Calculated properties

Ti3AuH3 in Pm-3n, cubic, neutral missing Au atom (v_{Au}), vs. pure elements, 28 atoms/cell by r2SCAN+SOC (remark: doubtful: it includes the strain energy of another functional's geometry) -> energy of formation 3.66 eV